Simulation summary

Task: estimate the DFT-r2SCAN result for Mo₆Ru₃PtN₂ (#187).
Answer: formation energy -0.2 eV/atom